Compound  Symmetry  System  Method  Remark  Result
Pd₂V₃  I4/mmm  neutral interstitial O, periodic cell with 25 atoms  OFR2  -  density of states N(E) averaged over approximately EF ± 0.4 eV 0.859 states/eV per atom
Ni₃Ru₄  -  (100)-oriented film, around 8 Å thick, {221} surface in the parent cubic setting, substitutional Fe on the outermost Ru sites  r²SCAN  doubtful  E_vac − EF 4.39 eV
Se₃TeW₂  Pm  nanosheet, layer count 2  r2SCAN+D3(BJ)  -  density of states N(E) averaged over approximately EF ± 0.2 eV 0.119 states/eV per atom
NiPt  C2/m  Co-for-Ni substitution (next to 4 Ni and 8 Pt), sublattice concentration 1/16  GGA-PBEsol  doubtful: it relaxed to a cell whose proportions differ from the given one's by over 8%  density of states N(E) averaged over approximately EF ± 0.4 eV 1.456 states/eV per atom; spin polarization near the Fermi level -40.23 %; total magnetization of the cell 16.92 μB; maximum local spin moment 1.972 μB
Mo₃NbS₄Se₄  P-6m2  As-for-Se substitution (next to 3 Nb), sublattice concentration 1/16  optB88-vdW  -  density of states N(E) averaged over approximately EF ± 0.4 eV 0.242 states/eV per atom
Cs2SeCl6  Fm-3m  (110) surface, 7.3 Å film  r²SCAN  -  ionisation energy 6.98 eV
Cd₂S₅Zn₃ (100) surface  C2  17.6 Å thick layer  GGA-PBEsol  -  ionisation energy 5.70 eV
Ta4V4FeCo3  P422  -  MACE-MPA-0 (machine-learned potential)  -  polycrystalline shear wave velocity 2.188 km/s; θD from the mean sound velocity 303.6 K
Ni₂Pt (001) surface  Cmcm  9.2 Å thick layer  r²SCAN  -  magnetic moment per atom 0.73 μB per atom
Cl₂OPdPt  C2/c  -  DD-RSH-CAM  -  theoretical energy gap 2.92 eV
K2NiF4-type Ca₂O₄Si (001) surface  I4/mmm  11.6 Å thick layer  HSE06  -  ionisation energy 4.86 eV
CaCuTe₃Y  P2₁/m  -  PET-OMAD-S+D3(BJ) (machine-learned potential)  -  min. optical phonon freq. at Γ (imag. as negative) 40.44 1/cm
Rh3Ag4  I4/mmm  -  MACE-MPA-0 (machine-learned potential)  -  volume 16.3 A^3/atom
NiAs-type SeTi  -  -  r²SCAN  -  theoretical energy gap 0.00 eV
Ba4SbTe2Br  I4/mmm  -  MACE-MPA-0 (machine-learned potential)  -  arithmetic mean of the Voigt and Reuss shear moduli 15.57 GPa; Hill-averaged Young's modulus 38.78 GPa; stiffness matrix element C11 65.12 GPa; stiffness matrix element C12 7.57 GPa; stiffness matrix element C13 7.01 GPa; stiffness matrix element C33 55.31 GPa
φ-Al₁₀Mn₃  -  -  LDA  doubtful: it includes the strain energy of another functional's geometry  formation enthalpy -0.26 eV atom⁻¹
Cl₆GeMnTl₂ (10-10) surface  R-3  8.3 Å thick layer  HSE06  not the ground state  maximum local spin moment 4.418 μB
BaPd₅  P6/mmm  Cu-for-Pd substitution (8-fold site), sublattice concentration 1/30  GGA-PBEsol  -  density of states N(E) averaged over approximately EF ± 0.4 eV 0.853 states/eV per atom
Hg₇Se₃Te₅Zn  Cm  neutral Hg monovacancy (site 4 of 7), 48-atom supercell, referenced to the pure elements  BEEF-vdW  doubtful: it includes the strain energy of another functional's geometry  E_f 0.47 eV
MgO₂  Pa-3  Pt-for-Mg substitution, 25% Pt substitution  r²SCAN  -  theoretical occupied-unoccupied gap 0.000 eV
MnRhCl6  C2  sheet, 1 layer  LDA  doubtful: it includes the strain energy of another functional's geometry  formation enthalpy -0.91 eV atom⁻¹
Ge₂Se₈SiSn  P2  -  GGA-PBEsol  -  effective mass of electrons 0.51 m₀
Ag₈In₂Mg (001) surface  C2/m  12.6 Å thick layer  MS-PBEl  doubtful  density of states N(E) averaged over approximately EF ± 0.2 eV 0.318 states/eV per atom
FeGe₄La₂ (010) surface  Amm2  8.7 Å thick layer  HSE06  -  magnetic moment per atom 0.29 μB per atom